Simulation summary

1. Si3GeC2 [Cm]: DFT-PBEsol energy of mixing from SiGe and SiC in the Imm2 structure 48.03 meV/atom